We ran GW (G0W0@PBE) on B3 magnesium sulfide and found that its calculated band gap E_g is 5.13 eV.